Computed values

compound, space group, case, functional, result
AuSeTeTl, "P3m1, no. 156", at 2 GPa, PBEsol, average v_F 2.924 10⁵ m/s
gamma-CMo, "P-6m2, no. 187", -, LDA, volume per atom 10.1 Å^3/atom